DFT results

Crystal	Symmetry	Functional	Result
intermetallic Fe2AuAl	I4/mmm, no. 139	r²SCAN	compression modulus 154 GPa
intermetallic HfNbNi6	P-6m2, no. 187	r²SCAN	N(EF) 0.52 per eV per atom
KAgCoBr5	C2/c	r2SCAN+U+rVV10	formation energy -0.84 eV/atom
C12H20N10O6Zn	P-1, no. 2	r2SCAN+rVV10	hole effective mass at 6° from [011] 8.2 m0; hole effective mass at 13° from [01−1] 27 m0
AgNpH2Cl8	P-1, no. 2	r2SCAN+rVV10	average atomic basin volume of silver from Bader analysis 18.5 Å³; average atomic basin volume of neptunium from Bader analysis 17.0 Å³; average atomic basin volume of hydrogen from Bader analysis 4.1 Å³; average atomic basin volume of chlorine from Bader analysis 30.5 Å³
intermetallic CaY5Mg4	P4/mmm, no. 123	r²SCAN	N(EF) 0.90 per eV per atom
barium thorium telluride BaThTe4	C2/m, no. 12	r2SCAN+rVV10	magnitude of CQ(Th) 751 MHz; Th NQR frequency ν_NQR (highest line) 200 MHz
zirconium chromium telluride Zr6CrTe2	P-62m, no. 189	r²SCAN	⟨q_Bader⟩(Zr) 0.84 e; ⟨q_Bader⟩(Cr) -1.64 e; ⟨q_Bader⟩(Te) -1.70 e
intermetallic Ta6W5Rh	Immm, no. 71	r²SCAN	average atomic basin volume of tantalum from Bader analysis 14.5 Å³; average atomic basin volume of tungsten from Bader analysis 18.8 Å³; average atomic basin volume of rhodium from Bader analysis 19.0 Å³
intermetallic La3Au5Zn6	Immm, no. 71	r²SCAN	bandwidth of hyperbolic dispersion 0.00 eV; ⟨ε2^inter⟩ (800–2500 nm) 47
intermetallic Mg4PtAg	C2/m, no. 12	r²SCAN	450 nm reflectance 67 %; 550 nm reflectance 68 %; 633 nm reflectance 68 %; 650 nm reflectance 68 %
LiSbTeO6	P-31c, no. 163	HSE	calculated direct band gap 4.54 eV; calculated band gap including spin-orbit coupling 4.33 eV; calculated direct band gap with SOC 4.55 eV
calcium ruthenium oxide Ca3Ru2O7	P2/c, no. 13	HSE	calculated direct band gap 0.42 eV
intermetallic La2ScPt3Ga4	P-4m2, no. 115	r²SCAN	unscreened Drude plasma frequency ħω_p 3.97 eV; smallest principal Drude plasma energy ħω_p 2.05 eV; lowest plasmon frequency 13.71 eV; localized surface plasmon resonance quality factor −ε1/ε2 at 633 nm 0.30; solar absorptance αs (opaque) 41 %; visible light transmission (VLT) through a 10 nm film 30 %
Tl3Pm2ErTe6	C2/m	r2SCAN+rVV10	energy offset between the first and second valence bands 0.90 eV
intermetallic Zr2Nb3Fe	R-3m, no. 166	r²SCAN	formation energy -0.01 eV/atom
MgCdInCl5	C2/c	r2SCAN+rVV10	average atomic basin volume of magnesium from Bader analysis 5.6 Å³; average atomic basin volume of cadmium from Bader analysis 19.6 Å³; average atomic basin volume of indium from Bader analysis 30.4 Å³; average atomic basin volume of chlorine from Bader analysis 31.2 Å³
gold rhodium selenide AuRh2Se4	Fd-3m, no. 227	r²SCAN	average atomic basin volume of gold from Bader analysis 26.1 Å³; average atomic basin volume of rhodium from Bader analysis 15.7 Å³; average atomic basin volume of selenium from Bader analysis 22.2 Å³
lithium rhodium fluoride Li3RhF6	R-3, no. 148	r²SCAN	principal EFG component Vzz at the Li site 0.096 ×10²¹ V/m²; ηQ(Li) 0.64; magnitude of CQ(Li) 0.093 MHz; Li NQR frequency ν_NQR (highest line) 0.050 MHz
intermetallic V2Mn3Ga	Cmmm, no. 65	r²SCAN	first-neighbor distance r(V–Mn) 2.57 Å; first-neighbor distance r(Mn–Ga) 2.61 Å
cobalt indium niobium sulfide CoInNbS3	P21/m, no. 11	HSE	calculated direct band gap 0.79 eV
thorium ruthenium silicide ThRuSi3	I4mm, no. 107	r²SCAN	free-carrier plasma frequency 3.74 eV; root mean square (RMS) electron velocity on the Fermi surface 5.43 ×10⁵ m/s; λ × ρ0 19.8 ×10⁻¹⁶ Ω m²; lowest Drude plasma frequency 3.56 eV; maximum plasma energy ħω_p 4.08 eV; product of bulk resistivity and mean free path (ρ0λ) along the optimal axis 16.4 ×10⁻¹⁶ Ω m²
potassium sodium magnesium chloride KNaMgCl4	P21/m, no. 11	r2SCAN + SOC	VB spin splitting 0.00 meV; spin-splitting parameter α of the valence band 0.00 eV Å; conduction-band spin splitting 0.00 meV; spin-splitting parameter α of the conduction band 0.00 eV Å
sodium plutonium oxide Na3PuO4	Cmmm, no. 65	r2SCAN shifted to the HSE06 gap	refractive index n along [100] at λ = 589 nm 1.73; refractive index at 589 nm for light polarized along b 2.00; index of refraction along c at a wavelength of 589 nm 1.90
Nb3O7F	Cm, no. 8	r²SCAN	Nb 4d orbital occupancy per atom 2.4; centre of gravity of the occupied Nb 4d states with respect to the top of the valence band -3.84 eV; O 2p orbital occupancy per atom 4.8; centre of gravity of the occupied O 2p states with respect to the top of the valence band -2.50 eV; F 2p orbital occupancy per atom 5.6; centre of gravity of the occupied F 2p states with respect to the top of the valence band -4.04 eV
yttrium nickel germanide Y2Ni3Ge	R-3m, no. 166	r²SCAN	imaginary part of the interband dielectric function at 3 eV 13; imaginary part of the interband dielectric function at 5 eV 6.8
Sc3Ru4Al	Pmmm	r²SCAN	imaginary part of the interband dielectric function at 0.5 eV 100; imaginary part of the interband dielectric function at 0.75 eV 51; imaginary part of the interband dielectric function at 1 eV 25; imaginary part of the interband dielectric function at 1.25 eV 15; imaginary part of the interband dielectric function at 1.5 eV 11; imaginary part of the interband dielectric function at 2 eV 6.4
intermetallic RuAu3Zn6	P21/m, no. 11	r²SCAN	principal EFG component Vzz at the Ru site -1.76 ×10²¹ V/m²; ηQ(Ru) 0.37; magnitude of CQ(Ru) 19.6 MHz; Ru NQR frequency ν_NQR (highest line) 5.73 MHz
LaTi11O20	P-1	HSE	calculated VBM–CBM gap 1.29 eV
LiMnAs2O7	P1, no. 1	r2SCAN+U	hole effective mass at 13° from [110] 5.0 m0; hole effective mass at 15° from [1−11] 8.8 m0
intermetallic Ca5Al3	I4/mcm, no. 140	r²SCAN	V/N 31.2 Å³ per atom
Bi2ZnCrO6	P1	r2SCAN+U	Curie transition temperature 16 K; mean-field transition temperature TMF 22 K; Curie–Weiss temperature 22 K; magnon energy bandwidth 12 meV; magnon stiffness 22 meV Å²; exchange stiffness coefficient 0.14 pJ/m